First-principles data

Q: What does r2SCAN+rVV10 give for the (11-4) surface of CsTaI6 in C2/c?
A: The surface energy per unit area is 0.21 J/m2.

Q: What does HSE give for WOsGe in F-43m, #216?
A: The E_f is -0.02 eV per atom.

Task: estimate the Boltzmann equation in PET-MAD, on a structure that the potential relaxed and DFT didn't result for Cu2CdO4 in I4_1/a, #88 (temperature: 300).
Answer: ratio of coherences' conductivity κC to total lattice thermal conductivity at 300 K (Boltzmann equation, machine-learned force field) 4.53 %, 4-phonon scattering normalised by total scattering for heat-transporting modes at 300 K (phonon Boltzmann equation, MLFF) 5.2 %, MFP below which phonons contribute 50% of κ_lat at 300 K (ML potential, BTE) 44.2 nm, lattice thermal conductivity along the a axis at 300 K from the Boltzmann transport equation with a machine learning interatomic potential 8.08 W/(m K), bb component of the lattice thermal conductivity tensor at 300 K (BTE with MLIP force constants) 8.08 W/(m K) and c-axis phonon thermal conductivity κph at T = 300 K (Boltzmann transport equation, MLFF) 8.48 W/(m K)

Task: estimate the r2SCAN+U result for LiIn2MoF6 in Fm-3m, #225.
Answer: calculated electronic band gap 3.13 eV

Task: estimate the r²SCAN result for Na3PO4 (trisodium phosphate) in Pmn2_1, #31.
Answer: net spin moment 0.00 μ_B/atom

Q: What does r²SCAN give for a (001) slab of TiTc2Se in P4/nmm, #129?
A: The surface energy per unit area is 0.07 J/m2.

Q: What does r2SCAN+rVV10 give for Cs2HgGeTe4 in Fddd, #70?
A: The bulk modulus K is 13 GPa.

Q: What does r²SCAN give for HfTi2TaN4 in I4/mmm, #139?
A: The ρ_calc is 10.23 g/cm³, the formation energy with respect to competing phases is 98 meV atom⁻¹, the cohesive energy Ec is 7.05 eV per atom and the DOS at EF is 0.42 per eV per atom.

Q: What does a fit to the RPA's screening (on r2SCAN's bands) give for AgPbZrNbO6 in R3, #146?
A: The range-separation parameter of the model dielectric function is 1.41 Å⁻¹.

Task: estimate the HSE result for Zn3CrN4 in Pmn2_1, #31.
Answer: a-axis lattice thermal conductivity at 300 K (BTE, HSE06) 26.19 W/(m K), BTE-calculated LTC along the b axis at 300 K using HSE06 25.16 W/(m K), lattice thermal cond. κ_latt ∥ c (T = 300 K, HSE06, Boltzmann eq.) 28.50 W/(m K), phonon mean free path at 50% cumulative lattice thermal conductivity at 300 K (BTE, HSE06) 325.1 nm, direction-averaged LTC in the isotopically pure limit at 300 K (phonon BTE at the HSE06 level) 27.42 W/(m K) and relative contribution of four-phonon processes to the scattering of heat-carrying modes at 300 K, from the Boltzmann transport equation with HSE06 5.9 %

Q: What does r2SCAN+rVV10 give for DyBi in Fm-3m?
A: The E_f is -1.12 eV per atom.
Experimentally, it has a formation enthalpy of -0.976 eV/atom (NaCl type).

Task: estimate the r²SCAN result for CaHgO2 in R-3m, #166.
Answer: calculated Eg^dir 3.33 eV

Q: What does r2SCAN+U give for Y2VO5 in C2/c, #15?
A: The shear modulus of elasticity is 50 GPa and the Young's modulus of elasticity is 127 GPa.

Q: What does r²SCAN give for YCu2ScO4 in R-3m?
A: The E_f is -2.56 eV per atom.

Q: What does r2SCAN+U+rVV10 give for MgNiO3 in R-3, #148?
A: The net spin moment is 0.00 μ_B/atom.

Q: What does r²SCAN give for Ti3Nb2CN4 in C2/m, #12?
A: The net spin moment is 0.00 μ_B/atom.